First-principles data

Formula & System & Method & Remark & Encounter complex energy relative to the infinitely separated molecule and glass [eV] \\
\hline
non-crystalline SiO2 with 1 mol of OH per 6 mol of Si (simulation cell Si36O75H6) & reaction Si-OH + NH3 → Si-NH2 + H2O of one molecule with one Si-OH bond, one representative site: d(Si–O) = 1.61 Å, ∠Si–O–H = 123°, attacked Si neighbors 4 O, leaving O neighbors 1 H + 1 Si & r²SCAN+rVV10 & not checked against measurements; the glass is a bond-switching model & -0.58 \\